Simulation summary

mBEEF gives CrSbS3 (001) (space group #62) (6.3 Å film) a net magnetization of 0.60 μB per atom. r2SCAN meta-GGA gives Zr_Ti (site 3 of 3) in MgTi5N6 (space group #12) (1 in 15) a mean density of states in a window of roughly ±0.4 eV centred on EF of 0.307 states/eV per atom. r2SCAN meta-GGA predicts that BaCu2Si (100) (space group #59) (4.2 Å film) has an avg. NN distance rNN of 2.553 Å, an extent of the slab's atomic coordinates along the surface normal of 2.568 Å and a separation of the closest pair of atoms of 2.361 Å. MACE-MPA-0 (machine-learned potential) predicts that Ta4PdIr11 (space group #123) (middle pair) has a pair binding energy (negative = bound) of 0.028 eV. r2SCAN+SOC predicts that MoIr4Cu3Al4 (space group C2) (remark: doubtful: it includes the strain energy of another functional's geometry) has an enthalpy of formation of -0.34 eV atom⁻¹. GAM gives TiRh2Co (space group #12) a mean density of states in a window of roughly ±0.4 eV centred on EF of 1.133 states/eV per atom, a DOS spin polarization near EF of -55.33 % and a largest on-site spin moment of 1.978 μB. r2SCAN+SOC gives Y3As2Bi (10-10) (space group #164) (3.6 Å film) an electron affinity of 3.82 eV. GGA-PBEsol predicts that a neutral Mo-on-Ag antisite in Mo7Ag (space group C2/m) (32-atom cell, Ag-rich) has a formation energy of -2.30 eV. r2SCAN+D3(BJ) gives ZrW2MoSe3S5 (space group #6) an average distance from S to its 3 nearest neighbors of 2.441 Å and an average distance from Se to its 3 nearest neighbors of 2.581 Å. HSEsol gives MgSc4Al5 (101) (space group #123) (6.2 Å film) a mean density of states in a window of roughly ±0.2 eV centred on EF of 0.566 states/eV per atom. GGA-PBEsol gives HfGeO4 (100) (space group #113) (6.9 Å film) a calculated min. direct gap of 3.086 eV. r2SCAN+SOC gives Te substituting for S (site 1 of 3) in Y3CuSiS7 (space group P63) (1 in 28) (remark: doubtful: it includes the strain energy of another functional's geometry) an energy of substitution of 1.83 eV. GGA-PBEsol gives Sr2NbO4 (100) (space group #139) (6.0 Å film) a work function of 2.12 eV. HSE06 hybrid DFT gives a slab cut parallel to the (001) plane of Sr2Sn (about 10 Å thick, with Eu for the outermost Sr) a calculated electronic band gap of 0.48 eV. HSE06 hybrid DFT gives Fe_Ni in ZrNi2Si2 (space group #139) (1 in 10) an energy of substitution of 1.66 eV. r2SCAN meta-GGA gives Hf2CrN3 (001) (space group #71) (4.6 Å film) an avg. NN distance rNN of 2.140 Å, an extent of the slab's atomic coordinates along the surface normal of 3.009 Å and a separation of the closest pair of atoms of 2.110 Å. HSE06 hybrid DFT predicts that neutral v_As in BaRu2AsP (space group #107) (25-atom cell) has a mean density of states in a window of roughly ±0.4 eV centred on EF of 0.397 states/eV per atom. HSE06 hybrid DFT predicts that beta-MoNi4 has a mean density of states in a window of roughly ±0.4 eV centred on EF of 0.592 states/eV per atom, a Hill-averaged shear modulus GH of 93.57 GPa, a polycrystalline Young's modulus (Hill) of 249.0 GPa, a single-crystal elastic constant C11 of 341.7 GPa, a single-crystal elastic constant C12 of 179.4 GPa and a single-crystal elastic constant C13 of 210.1 GPa. In the lab, Ni0.8Mo0.2 (alloy, Fm-3m) shows a Young's modulus of 189 GPa (film, electrodeposited, 29 wt% Mo, about 6 nm grains, nanoindentation). HSE06 hybrid DFT gives LaRhSb2 (100) (space group #129) (13.1 Å film) a calculated electronic band gap of 0.00 eV. DD-r2SCANH predicts that P_S in ZnGa2S4 (space group #111) (1 in 16) has a calculated maximum gap around the Fermi energy of 2.426 eV, a calculated energy gap between occupied and unoccupied states of 2.426 eV, a net magnetic moment of the simulation cell (spin only) of 1 μB and a largest on-site spin moment of 0.489 μB. HSE06 hybrid DFT gives Ge_Nb in α-NbPd3 (1 in 9) an energy of substitution of 0.42 eV. TM gives Cd_Mg in MgCuIn4 (space group #140) (1 in 4) (remark: doubtful: it includes the strain energy of another functional's geometry) an energy of substitution of 0.22 eV. SevenNet-l3i5 (machine-learned potential) gives HfMn4As2 (space group P42/mnm) a cell volume per atom of 13.7 Å³ per atom. DFT-LDA predicts that Br_Te in Zr6AlTe2 (space group #157) (1 in 6) has a mean density of states in a window of roughly ±0.4 eV centred on EF of 0.818 states/eV per atom. GGA-PBEsol predicts that FrAlGe (100) (space group #129) (10.8 Å film) has a surface energy γ of 0.42 J/m^2. BEEF-vdW gives AuInBi (space group #156) (remark: doubtful) a mean density of states in a window of roughly ±0.2 eV centred on EF of 0.409 states/eV per atom. HISS gives Ca6IrAg5 (space group C2/m) a mean density of states in a window of roughly ±0.4 eV centred on EF of 0.433 states/eV per atom. r2SCAN meta-GGA gives GdRu2B2 (space group Fddd) a net magnetization of 1.40 μB per atom. r2SCAN meta-GGA gives MnFeSn4 (space group #97) (remark: doubtful: it includes the strain energy of another functional's geometry) an enthalpy of formation of 0.11 eV atom⁻¹. optPBE-vdW predicts that Li_Mg (next to 2 Ca and 10 Mg) in CaMg14Hf (space group #187) (1 in 28) (remark: doubtful: it includes the strain energy of another functional's geometry) has an energy of substitution of -0.02 eV. GGA-PBEsol gives Sr2Ta2O7 (110) (space group #12) (5.6 Å film) an electron affinity of 2.60 eV. HSE06 hybrid DFT gives the (001) surface of Hf2Ta2C3 (space group C2/m) (10.6 Å film) a calculated electronic band gap of 0.00 eV.